| crystal | space group | method | result |
|---|---|---|---|
| NaEuSe2O8 | P-1 | r²SCAN | electron density of states mass 13 m_e; effective density of conduction states at 300 K 1.2e+21 per cm³; distance to the next conduction band of its spin 0.00 eV; distance to the conduction bottom of the other spin 3.93 eV; hole mass 11 m_e; hole density of states mass 9.8 m_e |
| Ta4FeCoO12 | Cmmm | r²SCAN+U | electron density of states mass 3.1 m_e; effective density of conduction states at 300 K 1.4e+20 per cm³; distance to the next conduction band of its spin 0.03 eV; hole mass 20 m_e; hole density of states mass 17 m_e; effective density of valence states at 300 K 1.8e+21 per cm³ |
| Rb3LaY2S6 | C2/m | r²SCAN+rVV10 | electron density of states mass 1.4 m_e; effective density of conduction states at 300 K 4e+19 per cm³; distance to the next conduction band 0.34 eV; hole mass 1.1 m_e; hole density of states mass 2.0 m_e; effective density of valence states at 300 K 7.2e+19 per cm³ |
| SiH2Br2 | Fdd2 | r²SCAN+rVV10 | electron density of states mass 1.1 m_e; effective density of conduction states at 300 K 2.7e+19 per cm³; distance to the next conduction band 0.15 eV; hole mass 2.9 m_e; hole density of states mass 4.2 m_e; effective density of valence states at 300 K 2.2e+20 per cm³ |
| C4H18B2P2 | P2_1/c | r²SCAN+rVV10 | electron density of states mass 2.4 m_e; effective density of conduction states at 300 K 9.5e+19 per cm³; distance to the next conduction band 0.00 eV; hole mass 5.3 m_e; hole density of states mass 9.9 m_e; effective density of valence states at 300 K 7.8e+20 per cm³ |
| Nd2TeO6 | P2_12_12_1 | r²SCAN | electron density of states mass 0.60 m_e; effective density of conduction states at 300 K 1.2e+19 per cm³; distance to the next conduction band 0.42 eV; hole mass 14 m_e; hole density of states mass 16 m_e; effective density of valence states at 300 K 1.6e+21 per cm³ |
| AgGa2O6P | C2/c | r²SCAN | electron density of states mass 0.40 m_e; effective density of conduction states at 300 K 6.4e+18 per cm³; distance to the next conduction band 2.88 eV; hole mass 7.0 m_e; hole density of states mass 8.9 m_e; effective density of valence states at 300 K 6.7e+20 per cm³ |
| fresnoite-type V3K2O8 | - | r²SCAN+U | electron density of states mass 8.7 m_e; effective density of conduction states at 300 K 6.5e+20 per cm³; distance to the next conduction band of its spin 0.00 eV; distance to the conduction bottom of the other spin 0.06 eV; hole mass 7.1 m_e; hole density of states mass 6.3 m_e |
| TiMg30CuO32 | P4/mmm | r²SCAN+U | electron density of states mass 12 m_e; effective density of conduction states at 300 K 1e+21 per cm³; distance to the next conduction band of its spin 0.00 eV; distance to the conduction bottom of the other spin 0.60 eV; hole density of states mass 14 m_e; effective density of valence states at 300 K 1.3e+21 per cm³ |
| PuK2Br6 | C2/m | r²SCAN+rVV10 | electron density of states mass 7.4 m_e; effective density of conduction states at 300 K 5.1e+20 per cm³; distance to the next conduction band of its spin 0.18 eV; distance to the conduction bottom of the other spin 1.15 eV; hole mass 3.8 m_e; hole density of states mass 3.7 m_e |
| AgCeSrSe3 | Cmcm | r²SCAN+rVV10 | electron density of states mass 5.7 m_e; effective density of conduction states at 300 K 3.4e+20 per cm³; distance to the next conduction band of its spin 0.00 eV; hole density of states mass 33 m_e; effective density of valence states at 300 K 4.7e+21 per cm³; distance to the next valence band of its spin 0.00 eV |
| YLaNa2S4 | P2/m | r²SCAN | electron density of states mass 0.85 m_e; effective density of conduction states at 300 K 2e+19 per cm³; distance to the next conduction band 0.09 eV; hole mass 1.7 m_e; hole density of states mass 5.3 m_e; effective density of valence states at 300 K 3.1e+20 per cm³ |
| CuTlLiF6 | P-31c | r²SCAN | electron density of states mass 10 m_e; effective density of conduction states at 300 K 8.3e+20 per cm³; distance to the next conduction band of its spin 0.25 eV; hole mass 11 m_e; hole density of states mass 9.6 m_e; effective density of valence states at 300 K 7.5e+20 per cm³ |
| MgV4O20P4 | P-1 | r²SCAN+U | electron density of states mass 4.5 m_e; effective density of conduction states at 300 K 2.4e+20 per cm³; distance to the next conduction band of its spin 0.10 eV; distance to the conduction bottom of the other spin 0.37 eV; hole mass 2.9 m_e; hole density of states mass 2.4 m_e |
| RhGeSbO6 | P-31c | r²SCAN | electron density of states mass 4.6 m_e; effective density of conduction states at 300 K 2.5e+20 per cm³; distance to the next conduction band 0.01 eV; hole mass 2.7 m_e; hole density of states mass 4.5 m_e; effective density of valence states at 300 K 2.4e+20 per cm³ |
| Rb2ZnCoF6 | Fm-3m | r²SCAN+U | electron density of states mass 34 m_e; effective density of conduction states at 300 K 4.9e+21 per cm³; distance to the next conduction band of its spin 0.49 eV; hole mass 31 m_e; hole density of states mass 17 m_e; effective density of valence states at 300 K 1.7e+21 per cm³ |
| K3ClF6 | P2_1/c | r²SCAN | electron density of states mass 28 m_e; effective density of conduction states at 300 K 3.8e+21 per cm³; distance to the next conduction band 0.00 eV; hole mass 34 m_e; hole density of states mass 19 m_e; effective density of valence states at 300 K 2.1e+21 per cm³ |
| C13H14CuN4O2S | P-1 | r²SCAN+rVV10 | electron density of states mass 18 m_e; effective density of conduction states at 300 K 2e+21 per cm³; distance to the next conduction band of its spin 0.22 eV; hole mass 3.5 m_e; hole density of states mass 4.7 m_e; effective density of valence states at 300 K 2.5e+20 per cm³ |
| YTaO4 (yttrium tantalate) | Cmc2_1 | r²SCAN | electron density of states mass 3.5 m_e; effective density of conduction states at 300 K 1.6e+20 per cm³; distance to the next conduction band 0.36 eV; hole mass 3.1 m_e; hole density of states mass 8.0 m_e; effective density of valence states at 300 K 5.7e+20 per cm³ |
| VRb2SeS2 | C2/m | r²SCAN+rVV10 | electron density of states mass 2.7 m_e; effective density of conduction states at 300 K 1.1e+20 per cm³; distance to the next conduction band 0.48 eV; hole mass 4.2 m_e; hole density of states mass 8.2 m_e; effective density of valence states at 300 K 5.9e+20 per cm³ |
| Pd3NiCaO8 | R-3m | r²SCAN+U | electron density of states mass 5.6 m_e; effective density of conduction states at 300 K 3.3e+20 per cm³; distance to the next conduction band of its spin 0.00 eV; hole mass 4.8 m_e; hole density of states mass 6.5 m_e; effective density of valence states at 300 K 4.2e+20 per cm³ |
| AgYS2 | I4_1md | r²SCAN | electron density of states mass 0.29 m_e; effective density of conduction states at 300 K 3.9e+18 per cm³; distance to the next conduction band 0.23 eV; hole mass 0.60 m_e; hole density of states mass 2.0 m_e; effective density of valence states at 300 K 7.3e+19 per cm³ |
| NiSrF5 | C2/c | r²SCAN+U | electron density of states mass 9.8 m_e; effective density of conduction states at 300 K 7.7e+20 per cm³; distance to the next conduction band of its spin 1.43 eV; hole mass 2.6 m_e; hole density of states mass 7.8 m_e; effective density of valence states at 300 K 5.5e+20 per cm³ |
| NbOsRbO6 | Cm | r²SCAN | electron density of states mass 8.5 m_e; effective density of conduction states at 300 K 6.2e+20 per cm³; distance to the next conduction band of its spin 0.30 eV; distance to the conduction bottom of the other spin 0.07 eV; hole mass 1.8 m_e; hole density of states mass 2.2 m_e |